DFT results

a mean-field microkinetic model on rev-vdW-DF2 (worse than guessing on published processes) run on thermal-mode ALD Rh on Rh(211) (precursor: Rh(CH₂CHCH₂)₃, co-reactant: CH₃OH), doses: 10 Pa for 2 s then 100 Pa for 10 s, with 5 s purges (remark: this model missed its lab check; every site acts as a step edge in the model; the precursor already loosens a ligand as it lands; the model has no sink for the precursor's carbon, so any that stays limits growth; no growth of Rh, with solid C favoured; that may be false, as this functional puts deposition too far uphill) finished: net Rh loading per cycle at T = 100 °C = 0.00 atoms/nm², net Rh loading per cycle at T = 200 °C = 0.00 atoms/nm², net Rh loading per cycle at T = 300 °C = 0.00 atoms/nm², net Rh loading per cycle at T = 400 °C = 0.00 atoms/nm²